At the LAK on r²SCAN geometries level, an O atom (bonded to 2 Ga and 1 Zn; 2.63 Å from the defect) at interstitial H (charge -1; as H on metal; nearest metals Zn at 1.8 Å, In at 2.0 Å, Zn at 2.1 Å, Ga at 3.1 Å and Ga at 3.4 Å) in amorphous InGaZnO4 (cooled at 3 K/ps) (remark: such values missed their lab check; a learned potential made the glass; usually not the lowest form at this charge; includes a lasting rearrangement of the glass) shows a quadrupole coupling C_Q of ¹⁷O of 4.97 MHz.
At the r2SCAN meta-GGA level, an O atom (bonded to 1 In, 1 Ga and 1 Zn; 3.97 Å from the defect) at interstitial H (charge -1; as a hydroxyl; nearest metals Zn at 2.5 Å, Zn at 2.6 Å, In at 2.7 Å, Ga at 3.0 Å and Zn at 3.0 Å) in amorphous InGaZnO_x (In/Ga/Zn molar ratio 1/3/6) (remark: such values missed their lab check; a learned potential made the glass; it may ionize in a larger cell; metals trap two of the electrons, and in HSE06 such forms are almost never as stable as charge +1; includes a lasting rearrangement of the glass) shows a quadrupole coupling C_Q of ¹⁷O of 5.42 MHz and a field-gradient asymmetry η of 0.69.
At the r2SCAN meta-GGA level, an O atom (bonded to 1 In and 2 Ga; 2.84 Å from the defect) at interstitial H (charge -1; as H on metal; nearest metals Zn at 1.7 Å, In at 2.0 Å, Ga at 2.5 Å, Zn at 3.0 Å and In at 3.1 Å) in amorphous InGaZnO_x (In/Ga/Zn molar ratio 4/2/3) (remark: such values missed their lab check; a learned potential made the glass; usually not the lowest form at this charge; includes a lasting rearrangement of the glass) shows a quadrupole coupling C_Q of ¹⁷O of 5.08 MHz and a field-gradient asymmetry η of 0.53.
At the LAK on r²SCAN geometries level, an O atom (bonded to 3 Ga; 3.38 Å from the defect) at interstitial H (charge +1; as a hydroxyl; nearest metals In at 2.5 Å, Ga at 2.5 Å, In at 2.6 Å, Ga at 3.0 Å and Ga at 3.0 Å) in amorphous InGaZnO_x (In/Ga/Zn molar ratio 1/2/1) (remark: such values missed their lab check; a learned potential made the glass; includes a lasting rearrangement of the glass) shows a quadrupole coupling C_Q of ¹⁷O of 4.98 MHz.
According to r²SCAN with semicore states, an O atom (bonded to 4 In at 2.05 to 2.23 Å) in amorphous In2O3 (no defects, quench #4) (remark: such values missed their lab check; a learned potential made the glass; the sign means little, as η is near 1) has a quadrupole coupling C_Q of ¹⁷O of 1.88 MHz.
According to r2SCAN meta-GGA, an O atom (bonded to 4 In at 2.14 to 2.21 Å) in amorphous InGaZnO_x (In/Ga/Zn molar ratio 2/1/1) (no defects, quench #5) (remark: such values missed their lab check; a learned potential made the glass) has a quadrupole coupling C_Q of ¹⁷O of 1.71 MHz and a field-gradient asymmetry η of 0.53.
At the HSE06 on r²SCAN geometries level, an O atom (bonded to 1 In, 1 Ga and 1 Zn; 2.97 Å from the defect) at an O vacancy holding one H (charge +1; as H on metal; the missing O was bonded to 1 In, 1 Ga and 2 Zn; nearest metals Zn at 1.9 Å, Zn at 1.9 Å, In at 2.3 Å, Ga at 2.9 Å and Ga at 3.6 Å) in amorphous InGaZnO_x (In/Ga/Zn molar ratio 1/1/2) (remark: such values missed their lab check; a learned potential made the glass) shows a quadrupole coupling C_Q of ¹⁷O of 4.38 MHz.
According to LAK on r²SCAN geometries, an O atom (bonded to 3 In and 1 Zn; 2.84 Å from the defect) at an O vacancy (charge +2; the missing O was bonded to 1 In and 3 Zn; nearest metals Zn at 2.3 Å, Zn at 2.3 Å, Zn at 2.5 Å, In at 2.5 Å and Zn at 3.0 Å) in amorphous InZnO_x (In/Zn = 1/1) (remark: such values missed their lab check; a learned potential made the glass) has a quadrupole coupling C_Q of ¹⁷O of 2.79 MHz.
According to r2SCAN meta-GGA, an O atom (bonded to 2 In and 1 Zn; to 2 In and 2 Zn without the defect; 2.80 Å from the defect) at an O vacancy holding one H (charge +1; as H on metal; the missing O was bonded to 3 In and 1 Zn; nearest metals Zn at 1.8 Å, In at 2.2 Å, In at 2.3 Å, In at 2.5 Å and In at 3.6 Å) in amorphous In-Ga-Zn oxide (In:Ga:Zn = 5:1:3) (remark: such values missed their lab check; a learned potential made the glass) has a quadrupole coupling C_Q of ¹⁷O of 4.99 MHz and a field-gradient asymmetry η of 0.85.
According to LAK on r²SCAN geometries, an O atom (bonded to 3 In and 1 Zn; 2.68 Å from the defect) at an O vacancy holding two H (charge +2; as one H on metal and a hydroxyl; the missing O was bonded to 1 In and 3 Zn; nearest metals Zn at 1.8 Å, In at 2.0 Å, Zn at 2.4 Å, Zn at 2.4 Å and In at 3.6 Å) in amorphous In-Ga-Zn oxide (In:Ga:Zn = 5:1:6) (remark: such values missed their lab check; a learned potential made the glass; includes a lasting rearrangement of the glass) has a quadrupole coupling C_Q of ¹⁷O of -1.51 MHz.
According to r2SCAN meta-GGA, an O atom (bonded to 2 In and 2 Ga; 3.50 Å from the defect) at an O vacancy holding two H (charge +2; as one H on metal and a hydroxyl; the missing O was bonded to 2 In, 1 Ga and 1 Zn; nearest metals Ga at 1.9 Å, Zn at 2.4 Å, In at 2.7 Å, In at 3.0 Å and In at 3.7 Å) in amorphous InGaZnO_x (In/Ga/Zn molar ratio 3/2/1) (remark: such values missed their lab check; a learned potential made the glass; the sign means little, as η is near 1) has a quadrupole coupling C_Q of ¹⁷O of -3.16 MHz and a field-gradient asymmetry η of 0.97.
According to HSE06 on r²SCAN geometries, an O atom (bonded to 2 Ga and 1 Zn at 1.83 to 1.99 Å) (the lower in coupling of 2 such) in amorphous Ga-Zn oxide (Ga:Zn = 5:1) (defect-free, quenched sample 2) (remark: such values missed their lab check; a learned potential made the glass) has a quadrupole coupling C_Q of ¹⁷O of 4.44 MHz.